First-principles data

According to r2SCAN, a free-standing 1.1 nm thick (100) film of cobalt monosilicide [P213] (20 atomic planes, top and bottom both Co/Si-terminated, each 0.87 Å from the next Co/Si layer inward as cut, ordered overlayer of 5.2 N adatoms per nm² on the upper surface) (remark: magnetic here, unlike the bulk, perhaps spuriously; functionals differ widely on its moments; the adsorbed layer is unstable against desorbing as molecules) has a maximum magnetic moment per atomic site of 0.84 μ_B, a min. on-site moment μ_min (negative if antiparallel to μ_max) of -0.22 μ_B and a sum of local magnetic moments per 21-atom cell of 2.63 μ_B. At the r2SCAN level, cleavage on the (0001) plane of vanadium aluminum carbide [P63/mmc] (Mₙ₊₁AXₙ structure, interlayer cut at an interplanar distance of 2.15 Å, with V and Al terminations on the two faces) (remark: r2SCAN probably overstates the clean faces' magnetism) shows a largest magnetic moment on any atom after rigid separation by 1.4 Å of 0.49 μ_B, a largest magnetic moment on any atom after rigid separation by 1.9 Å of 0.51 μ_B, a largest magnetic moment on any atom after rigid separation by 2.6 Å of 0.49 μ_B, a largest magnetic moment on any atom after rigid separation by 3.6 Å of 0.47 μ_B and a maximum local magnetic moment at large rigid separation of 0.47 μ_B. According to r2SCAN, a free-standing 1.06 nm diameter [010] nanowire of rhodium silicide [Pnma] (20-atom Rh10Si10 repeat unit) (remark: magnetic here, unlike the bulk, perhaps spuriously; functionals differ widely on its moments; another spin state competes; another spin state is nearly tied, and may conduct very differently) has a maximum magnetic moment per atomic site of 0.13 μ_B, a min. on-site moment μ_min (negative if antiparallel to μ_max) of -0.12 μ_B and a sum of local magnetic moments per 20-atom cell of 0.20 μ_B. At the r2SCAN on rescaled PBEsol geometries level, a free-standing 0.46 nm diameter [110] nanowire of nickel [Fm-3m] (periodic cell containing 4 atoms) shows a maximum magnetic moment per atomic site of 0.88 μ_B, a min. on-site moment μ_min (negative if antiparallel to μ_max) of 0.85 μ_B and a sum of local magnetic moments per 4-atom cell of 3.46 μ_B.